* Ag2KPS4 (space group I-42m), +2% equibiaxial strain in (100): GLLB-SC mh* (harmonic average over directions) 0.676 m_0